Compound, Symmetry, Functional, Result
cesium copper oxide CsCuO, #63, HSE06, E_f -1.0 eV per atom
Cd₃Sn₃S₂Se₄, #164, r²SCAN, V/N 24 Å3/atom
CaMg6La, P-6m2, HSE06, theoretical VBM–CBM gap 0.0 eV
GaAl3Sb2As2, Pmm2, r2SCAN+D4, E_f -0.4 eV per atom